Calculated properties

r²SCAN+rVV10, from the Fermi surface run on ZrAl2Ge (space group I4/mmm) finished: average Drude plasma frequency = 4.53 eV
r²SCAN+rVV10, from the Fermi surface run on BaAu2Sn2 (space group P4/nmm) finished: average Drude plasma frequency = 4.99 eV
r²SCAN+rVV10, from the Fermi surface run on Sc3Ni2 (space group P4/mbm) finished: average Drude plasma frequency = 2.61 eV
r²SCAN, from the Fermi surface run on NiAs-type scandium monotelluride finished: average Drude plasma frequency = 3.09 eV
r²SCAN, from the Fermi surface run on Zr2Ga3 (space group Fdd2) finished: average Drude plasma frequency = 3.31 eV
r²SCAN, from the Fermi surface run on Sr3In3Ga2 (space group Cmcm) finished: average Drude plasma frequency = 2.62 eV
r²SCAN+rVV10, from the Fermi surface run on CsCl-type YRh finished: average Drude plasma frequency = 4.55 eV
r²SCAN, from the Fermi surface run on BaGaGe (space group P6_3/mmc) finished: average Drude plasma frequency = 3.20 eV
r²SCAN+rVV10, from the Fermi surface run on BaCu (space group Cmcm) finished: average Drude plasma frequency = 3.39 eV
r²SCAN+rVV10, from the Fermi surface run on Nb3C2 (space group C2/m) finished: average Drude plasma frequency = 3.64 eV
r²SCAN, from the Fermi surface run on Al2Si (space group Fm-3m) finished: average Drude plasma frequency = 8.77 eV
r²SCAN+rVV10, from the Fermi surface run on BaNiO3-type barium titanium sulfide finished: average Drude plasma frequency = 0.56 eV
r²SCAN, from the Fermi surface run on C14 Laves phase Mg2Cu3Si finished: average Drude plasma frequency = 5.32 eV
r²SCAN, from the Fermi surface run on LaRh6Si4 (space group P-6m2) finished: average Drude plasma frequency = 3.43 eV
r²SCAN, from the Fermi surface run on Th5AsS4 (space group Immm) finished: average Drude plasma frequency = 5.01 eV
r²SCAN+rVV10, from the Fermi surface run on Sr3Pt2 (space group R-3) finished: average Drude plasma frequency = 2.11 eV
r²SCAN, from the Fermi surface run on PtTe (space group R-3m) finished: average Drude plasma frequency = 6.24 eV
r²SCAN, from the Fermi surface run on LaFe2Al10 (space group Cmcm) finished: average Drude plasma frequency = 1.99 eV
r²SCAN+rVV10, from the Fermi surface run on KRh2As2 (space group I4/mmm) finished: average Drude plasma frequency = 3.45 eV
r²SCAN+rVV10, from the Fermi surface run on LiLa3Ti4O12 (space group Cm) finished: average Drude plasma frequency = 1.98 eV
r²SCAN, from the Fermi surface run on CrB-type yttrium monosilicide finished: average Drude plasma frequency = 3.80 eV
r²SCAN, from the Fermi surface run on TiV3 (space group P4/nmm) finished: average Drude plasma frequency = 3.52 eV
r²SCAN, from the Fermi surface run on monoclinic NbTe2 (space group C2/m) finished: average Drude plasma frequency = 2.16 eV
r²SCAN+rVV10, from the Fermi surface run on K3Ag2 (space group C2/c) finished: average Drude plasma frequency = 2.41 eV